Q: What does TASK on r2SCAN+rVV10 geometries give for Mn-doped 2H-WSe2 (P63/mmc) with 4.17% of W sites substituted (6.7×10²⁰ cm⁻³) (bulk van der Waals crystal, ordered neutral dopants, lattice fixed at undoped-host r2SCAN+rVV10 values, mm2 (C2v) site, without spin-orbit coupling) (remark: not checked against measurements; another form is close in energy, and other methods may prefer it; the valence band edge is ill-defined)?
A: The theoretical mean energy of the second-lowest majority-spin impurity band in the gap (above the valence band edge) is 0.75 eV, the theoretical bottom of the second-lowest majority-spin impurity band in the gap (above the valence band edge) is 0.64 eV, the theoretical top of the second-lowest majority-spin impurity band in the gap (above the valence band edge) is 0.88 eV, the filling of the second-lowest majority-spin impurity band in the gap is 0.0 %, the share on Mn of the second-lowest majority-spin impurity band in the gap is 23 % and the share on Mn's neighbors of the second-lowest majority-spin impurity band in the gap is 32 %.

Q: What does LAK on r2SCAN geometries give for an In atom (bonded to 4 O and 1 H; to 5 O without the defect; 2.17 Å from the defect) at an O vacancy holding one H (charge +1; as H on metal; the missing O was bonded to 3 In; nearest metals In at 2.1 Å, In at 2.2 Å, In at 2.2 Å, In at 3.0 Å and In at 3.5 Å) in amorphous In-Ga-Zn-O (In:Ga:Zn = 4:1:1) (remark: such values missed their lab check, which had only other elements; a learned potential made the glass)?
A: The quadrupole coupling C_Q of ¹¹⁵In is -231 MHz.

Task: estimate the r2SCAN+rVV10//rev-vdW-DF2 result for Al(C2H5)2Cl(ads) on RuAl(110) with Al/Ru termination (remark: the same calculation in rev-vdW-DF2 missed its lab check; some starts fell apart, so it may be short-lived; the slab's lower magnetic state isn't used).
Answer: adsorption energy (negative if bound) -2.72 eV and formation energy (against Al(s), CH4(g), HCl(g) and H2(g)) -0.71 eV

Q: What does HISS give for chlorine incorporated in place of oxygen in an amorphous In-Ga-O network (In-to-Ga ratio of 1 to 2) (at an O site with original Ga–O bond lengths of 1.88, 1.94, 2.03 and 2.07 Å) (remark: a learned potential made the glass; not checked against measurements; one site in one model; includes a lasting rearrangement of the glass)?
A: The reaction energy of filling the O vacancy (negative if favourable) (from ½Cl2, charge 0 when empty and +1 when filled, Fermi level at the conduction band minimum) is -0.48 eV and the reaction energy of filling the O vacancy (negative if favourable) (from ½Cl2, charge +2 when empty and +1 when filled, Fermi level at the conduction band minimum) is -1.29 eV.

Task: estimate the DD-PBE0 on HSE06 geometries result for Ga on Al's site next to interstitial N in wurtzite AlN (P63mc) (charge +1, spin 1, about Cs symmetry, nucleus: N with 3 Al at 1.87 to 1.91 Å and 1 Ga at 1.89 Å, 2.85 Å from the atom with the most spin, mean of 2 alike).
Answer: isotropic ¹⁴N hyperfine coupling a 2.93 MHz, axial ¹⁴N hyperfine coupling b (A∥ = a + 2b) 0.94 MHz, quadrupole coupling eQVzz/h of ¹⁴N 1.19 MHz and net spin on the atom (in its Voronoi cell) 0.032 electrons

Q: What does r2SCAN+rVV10 on r2SCAN geometries give for cleavage fracture on a (100) plane decorated with Ca_Mo substitutional defects in Mo (Im-3m) (Ca coverage 2.52 atoms nm⁻² or 1 per 4 primitive 1×1 cells, no net cell charge, cleavage through a 1.58 Å interlayer gap) (remark: not checked against measurements; r2SCAN probably overstates the clean faces' magnetism)?
A: The relaxed work of separation (both faces together) is 5.59 J/m².

Q: What does harmonic transition-state theory on r2SCAN+rVV10//rev-vdW-DF2 give for the conversion of adsorbed CH3CH2I to adsorbed CH3CHI plus adsorbed hydrogen on Ru(0001) covered beforehand by 1.3 DMBD per nm² (1.59 nm² cell, dmbd: 2,3-dimethylbutadiene) (remark: the same calculation in rev-vdW-DF2 missed its lab check on clean surfaces' barriers; only an estimate, as no saddle converged; further bonds break past the saddle)?
A: The log10 of the forward rate constant in s⁻¹ (200 °C) is -0.9, the log10 of the forward rate constant in s⁻¹ (300 °C) is 1.6 and the log10 of the forward rate constant in s⁻¹ (400 °C) is 3.3.

Q: What does DFT-r2SCAN give for an O atom (bonded to 1 In and 3 Zn; 3.35 Å from the defect) at an O vacancy (charge 0; the missing O was bonded to 1 In and 2 Zn; nearest metals Zn at 1.7 Å, In at 1.8 Å, Zn at 2.3 Å, Zn at 3.4 Å and Zn at 3.5 Å) in indium zinc oxide (amorphous, 1 In per 1 Zn) (remark: such values missed their lab check; a learned potential made the glass; the structure isn't a minimum in HSE06)?
A: The quadrupole coupling C_Q of ¹⁷O is -1.55 MHz and the field-gradient asymmetry η is 0.52.

Task: estimate the DFT-r2SCAN result for an O atom (bonded to 4 In; 3.94 Å from the defect) at an O vacancy (charge +2; the missing O was bonded to 2 In and 2 Zn; nearest metals Zn at 2.3 Å, In at 2.4 Å, In at 2.4 Å, Zn at 2.7 Å and In at 3.8 Å) in amorphous In-Zn oxide (In:Zn = 5:1) (remark: such values missed their lab check; a learned potential made the glass).
Answer: quadrupole coupling C_Q of ¹⁷O 2.51 MHz and field-gradient asymmetry η 0.66

Q: What does DFT-r2SCAN give for a Co_Hf center in monoclinic HfO2 (P21/c) (defect charge -2, spin magnetic moment 3 μB)?
A: The displacement of Co from the lattice site is 0.05 Å.

Q: What does DFT-r2SCAN give for a-In-Ga-Zn-O (In:Ga:Zn = 3:2:1) containing an O_i defect (at a site where it rests at charge 0 as a peroxide ion, with O bonded to Ga at 1.89 Å, Ga at 2.06 Å, and O bonded to Ga at 2.08 Å, In at 2.15 Å, In at 2.34 Å) (remark: a learned potential made the glass; not checked against measurements, and a related check on crystals missed; a single hole may be bound too weakly; one site in one model)?
A: The effective correlation energy U is -0.30 eV.

Q: What does harmonic transition-state theory on rev-vdW-DF2 give for the reaction Ni(CH2CHCH2)(Cp)* → Ni(cyclo[CCHCHCHCH])(CH2CHCH2)* + H* on Ni-terminated δ-Ni2Si(100) (axes b < a < c) precovered with 3.8 Cl per nm² (lateral cell area: 1.05 nm²) (remark: this method missed its lab check on clean surfaces' barriers; the layer rearranges into a higher form than its reference, and a lower one may exist; may be too fast, as any rise to the separated fragments isn't counted)?
A: The log10 of the forward rate constant in s⁻¹ (200 °C) is 0.7, the log10 of the forward rate constant in s⁻¹ (300 °C) is 2.9, the log10 of the forward rate constant in s⁻¹ (400 °C) is 4.5 and the log10 of the reaction probability per collision from the gas (300 °C, if the layer doesn't block it) is 0.0.